First-principles data

crystal; space group; method; density of electronic states g(E) within roughly 0.4 eV on either side of the Fermi level [states/eV per atom]
Ca3V2O7; I4/mmm; HSE06 hybrid DFT; 0.215